First-principles data

Be3Zn3P4 (Pm) by AFQMC on cohesion (against r2SCAN) => change in cohesive energy on going from DFT to auxiliary-field QMC -0.07 eV atom⁻¹
Cs2SrTe2 (Ibam) by AFQMC on cohesion (against r2SCAN) => change in cohesive energy on going from DFT to auxiliary-field QMC 0.00 eV atom⁻¹